DFT results

| Formula | Symmetry | Method | net magnetic moment μ [μB per atom] |
|---|---|---|---|
| AgZn2InPo4 | I-42m | r2SCAN meta-GGA | 0.00 |
| Ba2V2O7 | P-1 | r2SCAN meta-GGA | 0.00 |
| AlGeSe3 | No. 162 | optB86b-vdW | 0.00 |
| SnPd2Pa2 | No. 65 | r2SCAN meta-GGA | 0.00 |
| Sr3UN4 | Fmm2 | r2SCAN meta-GGA | 0.00 |
| InYS3 | No. 62 | r2SCAN meta-GGA | 0.00 |
| V3Ti2C5 | No. 12 | r2SCAN meta-GGA | 0.00 |
| Ga2Cu2SeS3 | No. 5 | HSE06 hybrid DFT | 0.00 |